DFT results

amorphous In-Ga-Zn oxide (In:Ga:Zn = 1:1:2), Zn atom (neighbours O at 1.87, 1.90 and 2.05 Å; nearest metal In at 2.78 Å; 2.41 Å from the defect) at an O vacancy holding one H (charge 0; as H on metal; the missing O was bonded to 1 In, 1 Ga and 2 Zn; nearest metals In at 1.6 Å, Zn at 2.3 Å, Zn at 2.4 Å, Ga at 2.4 Å and Ga at 3.5 Å)
functional: LAK on r2SCAN geometries
remark: not checked against measurements; a learned potential made the glass; the isotropic part lacks core polarization; this form is never the stable one in HSE06
isotropic ⁶⁷Zn hyperfine coupling: 89.0 MHz
principal ⁶⁷Zn hyperfine value (smallest in size): 77.0 MHz
principal ⁶⁷Zn hyperfine value (middle in size): 83.0 MHz
principal ⁶⁷Zn hyperfine value (largest in size): 106 MHz

non-crystalline Ga-Zn oxide of metal composition Ga:Zn = 1:2, Zn atom (neighbours O at 1.93, 2.00 and 2.01 Å; H at 1.82 Å; nearest metal Ga at 2.92 Å; 1.56 Å from the defect) at an O vacancy holding one H (charge 0; as H on metal; the missing O was bonded to 2 Ga and 1 Zn; nearest metals Zn at 1.6 Å, Ga at 2.0 Å, Ga at 2.6 Å, Ga at 3.2 Å and Zn at 3.2 Å)
functional: r²SCAN
remark: not checked against measurements; a learned potential made the glass; it may ionize in a larger cell; the isotropic part lacks core polarization; this form is never the stable one in HSE06
isotropic ⁶⁷Zn hyperfine coupling: 22.0 MHz
principal ⁶⁷Zn hyperfine value (smallest in size): 21.2 MHz
principal ⁶⁷Zn hyperfine value (middle in size): 21.5 MHz
principal ⁶⁷Zn hyperfine value (largest in size): 23.4 MHz

amorphous In-Ga-Zn oxide (In:Ga:Zn = 4:2:3), Zn atom (neighbours O at 1.94, 1.95, 1.98 and 2.35 Å; nearest metal Ga at 2.87 Å; 1.92 Å from the defect) at an O vacancy with one H 3.1 Å away (charge 0; as H on metal; the missing O was bonded to 1 In, 1 Ga and 2 Zn; the metals nearest to the vacant site are Zn at 1.9 Å, In at 2.2 Å, In at 2.4 Å, Ga at 2.7 Å and Ga at 3.4 Å)
functional: r²SCAN
remark: not checked against measurements; a learned potential made the glass; it may ionize in a larger cell; the isotropic part lacks core polarization; this form is never the stable one in HSE06
isotropic ⁶⁷Zn hyperfine coupling: 75.8 MHz
principal ⁶⁷Zn hyperfine value (smallest in size): 72.3 MHz
principal ⁶⁷Zn hyperfine value (middle in size): 73.4 MHz
principal ⁶⁷Zn hyperfine value (largest in size): 81.8 MHz

non-crystalline Ga-Zn oxide of metal composition Ga:Zn = 2:1, Zn atom (neighbours O at 1.95, 1.96, 2.03 and 2.46 Å; nearest metal Zn at 3.01 Å; 2.07 Å from the defect) at an O vacancy with one H 3.0 Å away (charge 0; as H on metal; the missing O was bonded to 2 Ga and 2 Zn; the metals nearest to the vacant site are Ga at 1.9 Å, Zn at 2.1 Å, Ga at 2.1 Å, Zn at 3.2 Å and Ga at 3.2 Å)
functional: LAK on r2SCAN geometries
remark: not checked against measurements; a learned potential made the glass; the isotropic part lacks core polarization; this form is never the stable one in HSE06
isotropic ⁶⁷Zn hyperfine coupling: 44.2 MHz
principal ⁶⁷Zn hyperfine value (smallest in size): 40.8 MHz
principal ⁶⁷Zn hyperfine value (middle in size): 41.2 MHz
principal ⁶⁷Zn hyperfine value (largest in size): 50.5 MHz